{"compound": "clean surface of InGaZnO4 in the amorphous phase", "system": "F atom (bonded to Zn and In of the surface) of reacted NF3 (split into NO (with O from the slab, on O), F (on In and Zn) and 2 × F (on Ga)), coverage 0.86 per nm²", "method": "r²SCAN on r²SCAN+rVV10 geometries", "remark": "one small patch, and a learned potential made the glass; other products may be lower", "ground-state partial charge on F from Bader analysis [e]": -0.74, "Bader charge on F in the core-hole state, including the charge of the hole [e]": -0.01, "increase in the adsorbate's Bader electron population with the core hole (an overestimate of the charge transfer)": 0.25}
{"compound": "α-quartz SiO2", "system": "Vac_O-As_Si complex, net spin 1 μB at charge +2 and 0 μB at charge +1, in a metastable form at charge +2", "method": "HISS", "remark": "such values missed their lab check", "lattice relaxation energy in charge state +2, starting from the relaxed structure of charge state +1 [eV]": 1.37, "Huang–Rhys factor S for relaxation in charge state +2 from the geometry of charge state +1": 39, "effective phonon energy ħΩ in charge state +2, along the +2/+1 configuration coordinate [meV]": 29, "lattice relaxation energy in charge state +1, starting from the relaxed structure of charge state +2 [eV]": 1.70, "Huang–Rhys factor S for relaxation in charge state +1 from the geometry of charge state +2": 43, "effective phonon energy ħΩ in charge state +1, along the +2/+1 configuration coordinate [meV]": 34}
{"compound": "Si vacancy near the interface of SiO2 on the polar faces of 4H-SiC (model 4)", "system": "3.8 Å into the 4H-SiC from interface 2, the C face, (000-1), of 4H-SiC against SiO2, at a site bonded to 4 C", "method": "HSE06 hybrid DFT", "remark": "one site in one model; shallow levels aren't counted; the defect moves or rebonds away from this site", "most stable defect charge state at the valence-band edge of 4H-SiC [e]": 2, "lowest-formation-energy charge state at the 4H-SiC conduction band minimum [e]": -3}
{"compound": "Al_Sc at the Σ5 (210)[001] STGB in L1₂ Al3Sc", "system": "substituting on the most compressed Sc site, one antisite atom per 1.12 nm²", "method": "r2SCAN meta-GGA", "remark": "not checked against measurements; the antisite atom relaxes over 1 Å off that site", "segregation energy E_seg (zero: solute substituting in bulk Al3Sc, negative: bound) [eV]": -0.44}
{"compound": "lone Sb atom on a substrate-free pristine 1H-WS2 single layer", "system": "where it lands", "method": "r²SCAN+rVV10", "QTAIM charge of Sb [e]": 0.07, "Sb magnetic moment (Hirshfeld) [μ_B]": 2.72, "net magnetic moment (spin) [μ_B]": 3, "shortest Sb–S interatomic distance [angstrom]": 3.63}
{"compound": "clean tetragonal SrTiO3(001) with SrO as the outermost layer", "system": "etch step CH3F(g) → CH3 (on 1 O) + F (on 2 Sr) (CH3F breaking its C-F bond), 1.21 nm² cell", "method": "HSE06-D3(BJ)//r²SCAN+rVV10", "remark": "not checked against measurements", "adsorption energy E_ads prior to reaction, with negative values for exothermic adsorption [eV]": -0.45, "reaction energy ΔE_r from the isolated reactants to the product [eV]": -1.72}
{"compound": "reaction NiCl2(g) → Ni(s) + Cl2(g)", "method": "r²SCAN+rVV10//rev-vdW-DF2", "remark": "this method missed its lab check, putting depositions too far uphill", "electronic energy change of the reaction, ΔE [eV]": 0.85, "thermodynamic driving force as ΔG of reaction at 200 °C, each gas at 1 bar [eV]": 1.03, "thermodynamic driving force as ΔG of reaction at 300 °C, each gas at 1 bar [eV]": 1.07, "thermodynamic driving force as ΔG of reaction at 400 °C, each gas at 1 bar [eV]": 1.11}
{"compound": "*HCOOH → *CHOH + *O on Mo(110) predosed with oxygen to 6.2 atoms nm⁻²", "system": "1.12 nm² cell", "method": "r²SCAN+rVV10//rev-vdW-DF2", "remark": "the same calculation in rev-vdW-DF2 missed its lab check on clean surfaces' barriers; the barrier may be too high, as the path starts above the reactants' lowest state", "E_a of the reverse step, with the products adsorbed apart as the reference [eV]": 1.57, "transition-state destabilization relative to the clean surface, both energies referenced to the gas (positive = less stable) [eV]": 0.49}